Calculated properties

| Formula | Symmetry | Case | Theory | Result |
|---|---|---|---|---|
| CrSnO4 | I-4m2 | (100) surface, 7.6 Å film | r2SCAN+rVV10 | maximum site-projected spin moment 1.789 μ_B |
| Au<sub>4</sub>Si (100) | C222<sub>1</sub>, no. 20 | film thickness 11.7 Å | HSE | average DOS within approximately ±0.2 eV of the Fermi level 0.152 states/eV per atom |
| Co<sub>2</sub>PtAl<sub>3</sub> (110) | P4/mmm, no. 123 | film thickness 7.9 Å | r²SCAN | work function Φ 5.02 eV |
| V<sub>5</sub>Sb<sub>4</sub> | I4/m, no. 87 | - | GGA-PBEsol | average DOS within approximately ±0.2 eV of the Fermi level 0.655 states/eV per atom |